Calculated properties

With PET-OMat-S (machine-learned potential), we obtain for ordered CdS0.75Se0.25 (space group P3m1) ((0001) in-plane biaxial strain of -1.5%) an energy relative to the unstrained cell of 3.271 meV/atom and a mean in-plane stress, positive in tension of -1.303 GPa. With r²SCAN, we obtain for cubic rubidium hexaiodoplatinate ((001) in-plane biaxial strain of -3%) an energy relative to the unstrained cell of 4.913 meV/atom and a mean in-plane stress, positive in tension of -0.714 GPa. Calculations on C4 Hf1 Nb1 Ta2 (space group Cm) ((001) in-plane biaxial strain of -2.25%) with r²SCAN yield a density of states within about 0.2 eV of the Fermi level of 0.292 states/eV per atom, an energy relative to the unstrained cell of 26.81 meV/atom and a mean in-plane stress, positive in tension of -17.13 GPa. Calculations on C1 Hf1 N1 Ti1 (space group R3m) with r²SCAN yield a density of states within about 0.2 eV of the Fermi level of 0.285 states/eV per atom and a mean Fermi velocity of 6.944 10⁵ m/s. Calculations on S8 Sn2 Ti1 Zr1 (space group P2/m) with LDA yield a volume of 20 Å³/atom. Calculations on Hf1 Ru2 Y1 (space group P4/mmm) (keeping the ScHfRu2 lattice) with PBEsol yield a calculated band gap of 0.0 eV. With PBE, we obtain for SiO2 (silica) (space group Pna21) (-0.75% [001] uniaxial strain) a longest distance from Si to its first shell of neighbours of 1.627 Å and a mean transverse strain of 0.007 %. Calculations on Co2 Ni1 Si6 (space group C2/c) with PBEsol yield a volume of 13 Å³/atom. Calculations on Li2 Nb1 O6 Ta1 (space group P4/m) (at p = 10 GPa) with PBE yield a calculated smallest direct gap of 2.297 eV. With revPBE+D3, we obtain for InGaTe2 (space group R-3m) a calculated band gap of 0.0 eV. With PBEsol, we obtain for BiAlO3 (space group R3m) (+2.4% biaxial strain in the (0001) plane) a volume of 12 Å³/atom. Calculations on Al4 As3 Ga2 Sb3 (space group Cm) ([100]–[010] shear strain: +4.5%) with PBEsol yield an energy relative to the unstrained cell of 6.908 meV/atom and a shear stress of 1.905 GPa. With HSE06@PBE, we obtain for a sheet of ordered SnS0.5Se0.5 an ionization energy of 4.7 eV. Calculations on Gd1 Si4 Y1 (space group I-4m2) ([001]–[100] shear strain: +3.38%) with WC yield a calculated band gap of 0.0 eV. Calculations on Al1 Cu1 Pt1 (space group F-43m) with r²SCAN yield a density of states within about 0.2 eV of the Fermi level of 0.347 states/eV per atom and a mean Fermi velocity of 8.941 10⁵ m/s. With RPBE, we obtain for BaCaZr2O6 (space group Imm2) a calculated smallest direct gap of 3.779 eV.